First-principles data

Within TM, Ge1 Si4 Sn3 (R3m) (ε_biax = -1% in the (0001) plane) is found to have a density of electronic states g(E) within roughly 0.2 eV on either side of the Fermi level of 0.197 states/eV per atom.
Hf1 Mg2 N4 Ti1 (P2/m) (+1.5% uniaxial strain parallel to [001]) was studied in r2SCAN, where its calculated lowest direct band-gap energy E_dir equals 0.963 eV.
S2 Se4 Zr3 (P-3m1) (ε_biax = -1% in the (0001) plane) was studied in r2SCAN+rVV10, where its mean atomic volume equals 24 Å^3/atom.
M'-GdTaO₄ (ε_biax = -1% in the (001) plane) was studied in r2SCAN0, where its calculated energy gap equals 6.9 eV.
Within r2SCAN, L12 CrNi₃ (remark: without LO-TO splitting) is found to have a highest Γ-point phonon frequency of 290 cm⁻¹.
Within HLE17, Hf1 Mg1 O3 (R-3) (remark: doubtful) is found to have a direction-averaged hole mass m_h (harmonic mean) of 2.573 m_e.
Ba1 Sc2 Se6 Sr1 (Cm) was studied in PBEsol (remark: without LO-TO splitting), where its highest Γ-point phonon frequency equals 270 cm⁻¹.
Within PET-OMAD-S (machine-learned potential), Au2 Hf1 Zr1 (Pmmm) is found to have a bulk modulus K of 138 GPa.
Bi2 Sc1 V2 Zr1 (I4mm) was studied in PBEsol, where its c33 equals 188.6 GPa, its c44 equals 25.59 GPa, its Poisson's ratio ν_H in the Hill approximation equals 0.337, its polycrystalline longitudinal sound velocity equals 4.155 km s⁻¹, its speed of sound (shear waves, polycrystal) equals 2.062 km s⁻¹ and its Debye temperature from elastic constants equals 253.0 K.
Within HSE06, H2 K2 S1 (C2/c) is found to have a ρ_calc of 1.788 g/cm^3, an average nearest-neighbor distance of 2.151 Å, a unit-cell parameter a of 9.286 Å, a unit cell dimension b of 5.249 Å, a c-axis length of 9.165 Å and an interaxial angle β in the conventional cell of 111.0 °.
Cd1 Hg3 Se6 Zn2 (P3m1) was studied in PBEsol, where its minimum optical phonon frequency ω_min at the Γ point (imaginary modes negative) equals 17.86 cm⁻¹, its average lattice thermal conductivity at 300 K equals 1.067 W/(m K), its κ_ph(300 K) perpendicular to the c axis equals 1.270 W/(m K) and its average lattice thermal conductivity of the isotopically pure crystal at 300 K equals 1.077 W/(m K).
Within HSE06+D3(BJ), BiSb3S6 (Cm) is found to have a calculated energy gap of 1.1 eV.